DFT results

crystal, system, method, remark, ⁷¹Ga NMR quadrupolar coupling parameter C_Q [MHz]
melt-quenched amorphous InGaZnO4 (quench rate 3 K/ps), "Ga atom (bonded to 4 O; 2.86 Å from the defect) at interstitial H (charge -1; as a hydroxyl; nearest metals Ga at 2.3 Å, Ga at 2.5 Å, In at 2.7 Å, In at 2.9 Å and Ga at 2.9 Å)", HSE06 on r²SCAN geometries, "such values missed their lab check; a learned potential made the glass; it may ionize in a larger cell; metals trap two of the electrons, and in HSE06 such forms are almost never as stable as charge +1; includes a lasting rearrangement of the glass", 22.4
Ga2O3 in the amorphous phase, "Ga atom (bonded to 4 O at 1.78 to 1.88 Å), quenched, defect-free, sample ID 2", HSE06 on r²SCAN geometries, such values missed their lab check; a learned potential made the glass, 23.4
amorphous In-Ga-Zn oxide (In:Ga:Zn = 1:3:2), "Ga atom (bonded to 5 O at 1.87 to 2.06 Å), defect-free, quenched sample 3", HSE06 on r²SCAN geometries, such values missed their lab check; a learned potential made the glass, -15.1